Simulation summary

With ωB97M-V//r2SCAN+rVV10, we obtain for the etch reaction ZnO(s) + 2 HCOOH(g) → Zn(HCOO)2(g) + H2O(g) of ZnO(s) in P63mc (remark: only r2SCAN+rVV10 has a lab check's verdict) a ΔE_overall per atom removed of 0.87 eV.
Calculations on the reaction NH2* + butanal → N=C4H8* + H2O on AlN(0001) with 3/4 ML NH₂ and 1/4 ML NH₃ on the top-layer Al atoms (lateral cell area 1.00 nm², under 10 Pa of gas) with transition-state theory on r2SCAN+rVV10 (remark: this method missed its lab check on sticking probabilities; a higher saddle may lie on the way; a lower path may exist; a lower, reacted state exists; other bonds change too; the polar slab has an unscreened field; with estimated vibrations) yield an Arrhenius activation energy E_a with the adsorbed state as initial state, T = 250 °C of 1.98 eV, a log10 A (s⁻¹), reaction from the adsorbed state, 250 °C of 10.7, a log10[k(250 °C)/s⁻¹] for the adsorbed precursor state reacting of -8.4, a log10 k_r (reverse reaction, k_r in s⁻¹) at 250 °C of -2.8 and a log10 of the reaction probability per surface collision at 250 °C of -21.0.